Computed values

According to HSE06 on r2SCAN geometries, an O atom (bonded to 1 In and 3 Zn; 2.66 Å from the defect) at an O vacancy holding one H (charge +1; as H on metal; the missing O was bonded to 1 In and 3 Zn; nearest metals Zn at 1.9 Å, Zn at 2.0 Å, In at 2.0 Å, Zn at 2.8 Å and Zn at 3.3 Å) in amorphous InGaZnO<sub>4</sub> (remark: such values missed their lab check; a learned potential made the glass; includes a lasting rearrangement of the glass) has a ¹⁷O quadrupolar coupling constant C_Q of 3.86 MHz.